monoclinic KHoP4O12 (110) (C2/c, monoclinic), outermost layer O, subsurface Ho, from the bulk band edges / r2SCAN (remark: 4f levels left out) / ionization potential: 7.4 eV
trigonal Cd2SeS (P3m1, trigonal), excess electron self-trapped as a small polaron / r2SCAN+rVV10 (remark: no self-trapped carrier was found) / trapping energy: 0.00 eV
hexagonal CrSe2 (P63/mmc, hexagonal) / r2SCAN+rVV10 / energy above hull: 150 meV/atom / cohesive energy: 3.60 eV/atom / density: 5.75 g/cm³
monoclinic HfZrO4 (Pc, monoclinic), pair made of a gallium atom occupying a hafnium lattice site and a gallium atom occupying a hafnium lattice site (GaHf–GaHf), chemically ordered alloy / HSE06 / net spin moment (charge -2): 0 μB
monoclinic Cu2Ga2SeS3 (001) (C2, monoclinic), outermost layer S, subsurface Ga, from the bulk band edges / r2SCAN / ionization potential: 5.4 eV
monoclinic InGaZnO4 (P2/m, monoclinic), pair made of a fluorine atom occupying an oxygen lattice site and a fluorine atom occupying an oxygen lattice site (FO–FO), chemically ordered alloy / HSE06 / binding energy (positive if they attract) (Fermi level at the valence band's top): -0.25 eV / binding energy (positive if they attract) (Fermi level at mid-gap): -0.25 eV / binding energy (positive if they attract) (Fermi level at the conduction band's bottom): -0.25 eV / binding energy (positive if they attract) (between neutral defects): -0.25 eV
monoclinic Cu2ZnGeTe3S (Cm, monoclinic), germanium vacancy (VGe) / r2SCAN+rVV10 with HSE06 band edges / transition level above valence band (+2/+1): 0.11 eV / transition level below conduction band (+2/+1): 0.38 eV
orthorhombic Na2ZnCl4 (110) (Pnma, orthorhombic), outermost layer 2 Cl, subsurface ZnCl / r2SCAN / filled surface states above valence top: 0.78 eV / tensile surface stress averaged over directions: -0.1 N/m
Cu2Al2Se3S (C2), V on Cu's site / r2SCAN with HSE06 band edges / zero phonon line (hole capture at charge 0): 1.76 eV / relaxation energy (hole capture at charge 0): 0.47 eV / mean phonon energy (hole capture at charge 0): 28 meV / lower bound on the Huang Rhys factor (hole capture at charge 0): 17.1 / classical barrier to nonradiative capture (hole capture at charge 0): 0.89 eV / emission peak if radiative (hole capture at charge 0): 1.29 eV
orthorhombic Ag2BiSbSe4 (Imma, orthorhombic), tin atom occupying an antimony lattice site (SnSb) / r2SCAN with HSE06 band edges / transition level above valence band (0/-1): 0.00 eV / transition level below conduction band (0/-1): 0.66 eV
tetragonal ZnBr2 (I41/acd, tetragonal), zinc self-interstitial (Zn_i) / DD-RSH-CAM (remark: further charges may be stable) / transition level above valence band (+2/+1): 3.57 eV / transition level below conduction band (+2/+1): 2.58 eV / transition level above valence band (+1/0): 3.81 eV / transition level below conduction band (+1/0): 2.35 eV
orthorhombic YNiC2 (011) (Amm2, orthorhombic), outermost layer Y, subsurface C and, on the other side, outermost layer Ni, subsurface C / r2SCAN / mean surface energy: 2.07 J/m² / mean tensile surface stress averaged over directions: 1.2 N/m
triclinic Sr4Hf3SnO12 (P-1, triclinic), strontium vacancy (VSr), 2i site, fractional coordinates 0.5, 0.03, 0.25, growth regime where this defect forms most readily / r2SCAN with HSE06 band edges (remark: further charges may be stable) / formation energy with Fermi level at valence band top (charge +3): 3.10 eV / formation energy with Fermi level at valence band top (charge +2): 3.19 eV / formation energy with Fermi level at valence band top (charge 0): 4.65 eV / formation energy with Fermi level at valence band top (charge -1): 4.83 eV / formation energy with Fermi level at valence band top (charge -2): 6.02 eV
alpha-GeTe (11-20) (R3m, rhombohedral), outermost layer GeTe, subsurface GeTe, from the bulk band edges / HSE06 / ionization potential: 4.6 eV
ZnTe, pair made of a phosphorus atom occupying a tellurium lattice site and a chlorine atom occupying a tellurium lattice site (PTe–ClTe) / r2SCAN / lowest energy found relative to the nearest pair (charge 0, 6.11 Å apart): 0.14 eV
orthorhombic Li4Nd3Ge4 (100) (Immm, orthorhombic), outermost layer Li4Nd3Ge4, subsurface Li4Nd3Ge4 / r2SCAN / tensile surface stress averaged over directions: 0.2 N/m
hexagonal Dy2O3, oxygen vacancy (VO), on the 1a site, fractional coordinates 0, 0, 0 / r2SCAN with HSE06 band edges (remark: further charges may be stable; 4f levels left out) / transition level above valence band (+2/0): 4.17 eV / transition level below conduction band (+2/0): 1.58 eV
orthorhombic Zn2AlO2N (Cmc21, orthorhombic), oxygen antisite on the nitrogen site (ON) / r2SCAN with HSE06 band edges / transition level above valence band (+1/0): 3.26 eV / transition level below conduction band (+1/0): 0.05 eV
triclinic Pr5Si2O8(SeO3)3F (P-1, triclinic), phosphorus atom occupying a silicon lattice site (PSi), 2i site at (0.12, 0.72, 0.38) / HSE06 (remark: 4f levels left out) / transition level above valence band (+1/-1): 3.85 eV / transition level below conduction band (+1/-1): 1.73 eV
AgHg2BS4 (Pmn21), (110) surface, ending in BS over S / r2SCAN / surface energy: 0.2 J/m2
ZnGa2S4 (P-42m), Zn on Ga's site / r2SCAN with HSE06 band edges (remark: further charges may be stable) / emission width at 300 K (electron capture at charge 0): 0.37 eV
tetragonal MgHgSe2 (P-4m2, tetragonal), magnesium vacancy (VMg) / r2SCAN+rVV10 with HSE06 band edges (remark: further charges may be stable) / transition level above valence band (+2/0): 0.46 eV / transition level below conduction band (+2/0): 1.05 eV / transition level above valence band (0/-1): 0.71 eV / transition level below conduction band (0/-1): 0.80 eV / transition level above valence band (-1/-2): 0.81 eV / transition level below conduction band (-1/-2): 0.70 eV
trigonal Co2GaGe2 (01-11) (P-3m1, trigonal), outermost layer Ge, subsurface Co / r2SCAN / work function: 4.6 eV
hexagonal Nb5N6 (10-10) (P63/mcm, hexagonal), outermost layer NbN2, subsurface Nb2N2 / r2SCAN / work function: 3.8 eV
Cu2O (Pn-3m), Cl on O's site next to Zn on Cu's site / r2SCAN / binding energy (positive if they attract) (Cl_O(+1) + Zn_Cu(0) → Cl_O–Zn_Cu(+1)): 0.84 eV
tetragonal YCoB (P4/nmm, tetragonal) / r2SCAN+rVV10 / volume: 16 Å³/atom
cubic LuCu5 (110), outermost layer half a layer of Cu, subsurface LuCu3 / r2SCAN / work function: 4.2 eV
wurtzite AlN (P63mc), Si on Al's site next to Zr on Al's site / HSE06 (remark: the host may rearrange around Si_Al–Zr_Al(-1); the host may rearrange around Si_Al–Zr_Al(-2)) / transition level above valence band (-1/-2): 5.34 eV / transition level below conduction band (-1/-2): 0.26 eV
hexagonal Nb5Si3B (10-10) (P63/mcm, hexagonal), outermost layer Si, subsurface Nb / r2SCAN / surface energy: 2.3 J/m2
cubic InN (F-43m, cubic), phosphorus atom occupying a nitrogen lattice site (PN), in equilibrium with the competing phases the host would decompose into / r2SCAN with HSE06 band edges / formation energy with Fermi level in mid gap: 2.06 eV
tetragonal SrHfO3 (001) (I4/mcm, tetragonal), outermost layer HfO2, subsurface SrO, from the bulk band edges / r2SCAN / ionization potential: 5.7 eV
tetragonal Ti3Mn2Cu (001) (P4/mmm, tetragonal), outermost layer Ti, subsurface Mn, Ti and Mn / r2SCAN / work function: 3.6 eV